Simulation summary

Crystal	System	Theory	Remark	¹¹⁵In NQCC (C_Q) [MHz]
amorphous InGaZnO4	In atom (bonded to 5 O at 2.08 to 2.31 Å), quenched, defect-free, sample ID 1	r2SCAN with semicore states	such values missed their lab check, which had only other elements; a learned potential made the glass	-280